crystal & symmetry & system & theory & remark & median energy of optical excitations [eV] \\
\hline
cubic antiperovskite Ca3GeO & Pm-3m & +3% biaxial strain in the (001) plane, other dimensions held & HSE06 & doubtful & 3.386 \\